First-principles data

[harmonic transition-state theory on RPBE//rev-vdW-DF2] H atom transfer from adsorbed C2H4 to the Si-terminated (112) surface of tetragonal MoSi2, leaving CH2CH* (remark: the surface itself rearranges): log10 of the forward rate constant in s⁻¹ at 200 °C = 0.2, log10 of the forward rate constant in s⁻¹ at 300 °C = 2.4, log10 of the forward rate constant in s⁻¹ at 400 °C = 4.0, 300 °C reverse rate constant per site at unit coverages, log10(k/s⁻¹) = 0.3, log10 of the reactive sticking probability at 300 °C = -8.9
[harmonic transition-state theory on RPBE//rev-vdW-DF2] loss of one F atom from adsorbed SiF4 to the Ir(211) surface, leaving SiF3* and F*, at a silicon precoverage of 16.4 atoms per nm², surface cell area 1.09 nm² (remark: the surface itself rearranges; the layer rearranges into a lower form than its reference; the layer is metastable): log10 of the forward rate constant in s⁻¹ at 200 °C = -0.2, log10 of the forward rate constant in s⁻¹ at 300 °C = 1.8, log10 of the forward rate constant in s⁻¹ at 400 °C = 3.3, 300 °C reverse rate constant per site at unit coverages, log10(k/s⁻¹) = -3.0
[harmonic transition-state theory on rev-vdW-DF2] dissociation of cyclo[C(CH2CH3)(SiCl2)CHCHCHCH]* into cyclo[C(CH2CH3)(SiCl)CHCHCHCH]* and Cl* on the Ni-terminated (100) slab of δ-Ni2Si (b < a < c) (remark: this method missed its lab check on barriers): log10 of the forward rate constant in s⁻¹ at 200 °C = 9.8, log10 of the forward rate constant in s⁻¹ at 300 °C = 10.3, log10 of the forward rate constant in s⁻¹ at 400 °C = 10.7, 300 °C reverse rate constant per site at unit coverages, log10(k/s⁻¹) = 9.8
[harmonic transition-state theory on r2SCAN+rVV10//rev-vdW-DF2] CH3CNC* + O* → CH2CNC* + OH* step on the (111) surface of Rh (remark: the same calculation in rev-vdW-DF2 missed its lab check on barriers; the slab's lower magnetic state isn't used): log10(kf/s⁻¹) at 200 °C, per site at unit coverages = 1.7, log10(kf/s⁻¹) at 300 °C, per site at unit coverages = 3.5, log10(kf/s⁻¹) at 400 °C, per site at unit coverages = 4.7, 300 °C reverse rate constant per site at unit coverages, log10(k/s⁻¹) = 5.0
[harmonic transition-state theory on r2SCAN+rVV10//rev-vdW-DF2] cyclo[C(C(C)(CH3))CCHC(CH3)(O)CHCH](ads) + O(ads) → cyclo[C(C(C)(CH2))CCHC(CH3)(O)CHCH](ads) + OH(ads) on Ru(10-11) (remark: the same calculation in rev-vdW-DF2 missed its lab check on barriers): log10(kf/s⁻¹) at 200 °C, per site at unit coverages = -2.1, log10(kf/s⁻¹) at 300 °C, per site at unit coverages = 0.5, log10(kf/s⁻¹) at 400 °C, per site at unit coverages = 2.3, 300 °C reverse rate constant per site at unit coverages, log10(k/s⁻¹) = 2.8
[harmonic transition-state theory on r2SCAN+rVV10//rev-vdW-DF2] adsorbed NH3 + adsorbed Br → adsorbed NH2 + adsorbed HBr on Al-terminated Al3Ta(110) (remark: the same calculation in rev-vdW-DF2 missed its lab check on barriers; a lower minimum lies just before the saddle): log10(kf/s⁻¹) at 200 °C, per site at unit coverages = -2.7, log10(kf/s⁻¹) at 300 °C, per site at unit coverages = -0.2, log10(kf/s⁻¹) at 400 °C, per site at unit coverages = 1.6
[harmonic transition-state theory on rev-vdW-DF2] IrF5* + AlH3F* -> IrHF5* + AlH2F* on Al/Ir-terminated IrAl (110) (remark: this method missed its lab check on barriers; only an estimate, as no saddle converged): log10(kf/s⁻¹) at 200 °C, per site at unit coverages = 0.8, log10(kf/s⁻¹) at 300 °C, per site at unit coverages = 2.9, log10(kf/s⁻¹) at 400 °C, per site at unit coverages = 4.3
[harmonic transition-state theory on r2SCAN+rVV10//rev-vdW-DF2] the reaction Al(CH3)I* → Al(CH3)* + I* on Mo(111) (remark: the same calculation in rev-vdW-DF2 missed its lab check on barriers; no saddle, as the path falls straight to the products): log10 of the forward rate constant in s⁻¹ at 200 °C = 13.0, log10 of the forward rate constant in s⁻¹ at 300 °C = 13.1, log10 of the forward rate constant in s⁻¹ at 400 °C = 13.1, 300 °C reverse rate constant per site at unit coverages, log10(k/s⁻¹) = 6.9
[harmonic transition-state theory on RPBE//rev-vdW-DF2] reaction Ta(CH3C(CH2)(CH3)N)* → Ta* + CH3C(CH2)(CH3)N* on N-terminated ε-TaN(10-11): log10 of the forward rate constant in s⁻¹ at 200 °C = -1.5, log10 of the forward rate constant in s⁻¹ at 300 °C = 1.0, log10 of the forward rate constant in s⁻¹ at 400 °C = 2.8, 300 °C reverse rate constant per site at unit coverages, log10(k/s⁻¹) = 7.8
[harmonic transition-state theory on RPBE//rev-vdW-DF2] CH2CHCHC(ads) → CHCHCHC(ads) + H(ads) on the W(110) surface: log10 of the forward rate constant in s⁻¹ at 200 °C = 11.3, log10 of the forward rate constant in s⁻¹ at 300 °C = 11.7, log10 of the forward rate constant in s⁻¹ at 400 °C = 11.9, 300 °C reverse rate constant per site at unit coverages, log10(k/s⁻¹) = 3.8
[harmonic transition-state theory on RPBE//rev-vdW-DF2] the reaction Ni(EtCp)2* → Ni(EtCp)* + (EtCp)* on Ni/Si-terminated NiSi(111) (remark: only an estimate, as no saddle converged): log10 of the forward rate constant in s⁻¹ at 200 °C = -1.0, log10 of the forward rate constant in s⁻¹ at 300 °C = 1.3, log10 of the forward rate constant in s⁻¹ at 400 °C = 2.9, 300 °C reverse rate constant per site at unit coverages, log10(k/s⁻¹) = -16.2, log10 of the reactive sticking probability at 300 °C = -14.5
[harmonic transition-state theory on RPBE//rev-vdW-DF2] CH3N(CH3)CH2CHN(CH3)CH3* + O* → CH3N(CH3)CH2CN(CH3)CH3* + OH* step on the (111) surface of Ni: log10(kf/s⁻¹) at 200 °C, per site at unit coverages = 0.6, log10(kf/s⁻¹) at 300 °C, per site at unit coverages = 2.9, log10(kf/s⁻¹) at 400 °C, per site at unit coverages = 4.5, 300 °C reverse rate constant per site at unit coverages, log10(k/s⁻¹) = 1.9
[harmonic transition-state theory on r2SCAN+rVV10//rev-vdW-DF2] the reaction SiI3CH3* → SiI2CH3* + I* on Cu(111) (remark: the same calculation in rev-vdW-DF2 missed its lab check on barriers): log10 of the forward rate constant in s⁻¹ at 200 °C = 12.8, log10 of the forward rate constant in s⁻¹ at 300 °C = 12.9, log10 of the forward rate constant in s⁻¹ at 400 °C = 12.9, 300 °C reverse rate constant per site at unit coverages, log10(k/s⁻¹) = 5.8, log10 of the reactive sticking probability at 300 °C = 0.0